Simulation summary

[PBE+D3] triclinic Bi4InSbTe9 (No. 1), neutral tellurium vacancy defect (VTe) (site 4 of 9), simulation box of 30 atoms: calculated E_LUMO − E_HOMO = 0.000 eV
[HSEsol] trigonal Sc2GaAlN4 (No. 156), neutral interstitial nitrogen (N_i), simulation box of 32 atoms: calculated E_LUMO − E_HOMO = 1.334 eV, net μ_spin per cell = 1 Bohr magnetons, maximum atom-resolved spin moment = 0.317 Bohr magnetons
[PBE] tetragonal ordered InP0.5As0.5 (No. 115), lead-on-indium substitution (PbIn), x_Pb = 12.5%: calculated E_LUMO − E_HOMO = 0.000 eV
[AM05+U] trigonal In2GaSbAs2 (No. 156), cadmium-on-gallium substitution (CdGa), 1 in every 4 substituted: calculated E_LUMO − E_HOMO = 0.000 eV
[LDA] trigonal Al3NPAs (No. 156), germanium-on-arsenic substitution (GeAs), x_Ge = 11.1%: calculated E_LUMO − E_HOMO = 0.000 eV
[r2SCAN] Sn4GeSeTe4 (Cm), Sb substituting for Sn (site 4 of 4), 1 in 12: calculated E_LUMO − E_HOMO = 0.000 eV
[r2SCAN] trigonal ordered Ge0.25Si0.75 (No. 156), neutral germanium vacancy defect (VGe), simulation box of 36 atoms: calculated E_LUMO − E_HOMO = 0.000 eV
[PBE] rhombohedral Ga3AlAs2Sb2 (No. 160), neutral antimony vacancy defect (VSb) (next to 4 Ga), simulation box of 32 atoms: calculated E_LUMO − E_HOMO = 0.000 eV